DFT-PBEsol gives TiHfAl₄O₁₀ [No. 38] (+2.4% biaxial strain parallel to (001)) a computed minimum direct energy gap of 3.233 eV.

GFN1-xTB (tight binding) predicts that titanium(IV) oxide (TiO₂) [No. 152] has an average electron effective mass of 2.01 m_0. Measurements on TiO2 (anatase, I41/amd) find an electron mass of 1 m_e (approximate).

PBE0@PBE gives K₃B₂Nb₃O₁₂ [No. 157] (under biaxial strain of +2.4% in the (0001) plane, other dimensions fixed) a computed bandgap energy of 4.79 eV.

PBE+D3(BJ) gives Mo₄S₇Se [No. 156] (at p = 4 GPa) a unit cell dimension a of 3.129 angstrom, a c-axis length of 23.40 angstrom, a density of 5.751 g/cm^3, an average nearest-neighbor distance of 2.397 angstrom, a shortest Mo–neighbor distance in the first coordination shell of 2.380 angstrom and a maximum distance from Mo to its first-shell neighbors of 2.503 angstrom.